First-principles data

We ran r²SCAN on HSE06 geometries on the vacancy–Y complex (V_{O}–Y_{Hf}) in o-HfO2 in No. 29 (charge 0, spin 1/2, on the O site with 3 Hf at a mean 2.10 Å, about C1 symmetry, nucleus: Hf with 6 O at 2.03 to 2.20 Å, with the most spin) (remark: the electron may be partly the host's own) and found that its Voronoi spin population of the atom is 0.243 electrons.